{"formula": "monoclinic-phase HfO₂(1̄11) without adsorbates", "case": "one impact of a neutral 25 eV Ne atom, normal incidence, impact parameters 0.80 Å to O (1.2 Å deep) and 1.59 Å to Hf (1.2 Å deep), slab at 0 K, depth measured from the topmost host atom, positive inward", "xc": "r²SCAN molecular dynamics", "remark": "one trajectory, not a mean", "kinetic energy of the target slab 0.8 fs into the simulation [eV]": 0.00, "kinetic energy of the target slab 5 fs into the simulation [eV]": 0.00, "kinetic energy of the target slab 9.2 fs into the simulation [eV]": 0.00, "kinetic energy of the target slab 13.5 fs into the simulation [eV]": 0.04, "kinetic energy of the target slab 18.3 fs into the simulation [eV]": 2.32, "kinetic energy of the target slab 19.4 fs into the simulation [eV]": 4.26}
{"formula": "initially bare Si(100), with buckled dimers (p(2×2)), after adding 13.5 F per nm²", "case": "one impact of a neutral 25 eV Ar atom, incident along the normal, aimed at a point 0.1 Å from the highest atom, which is F, on a line that passes 0.10 Å from F 1.0 Å above the top and 1.01 Å from Si 0.2 Å below the top, slab at 0 K, depths below the host's highest atom, negative above it", "xc": "r²SCAN molecular dynamics", "remark": "one trajectory, not a mean", "kinetic energy of the target slab 509.2 fs into the simulation [eV]": 2.62}
{"formula": "β-Si3N4(0001) with 6.0 NH2 and 6.0 NH per nm², after 6.0 exchanges per nm² of NH2 for Cl", "case": "one impact of a neutral 25 eV Ar atom, incident along the normal, on a line that passes 0.08 Å from H 0.7 Å above the top and 0.49 Å from N 0.1 Å below the top, slab at 0 K, depths below the host's highest atom, negative above it", "xc": "r²SCAN molecular dynamics", "remark": "one trajectory, not a mean", "kinetic energy of the target slab 240.3 fs into the simulation [eV]": 5.32, "kinetic energy of the target slab 280.3 fs into the simulation [eV]": 4.10}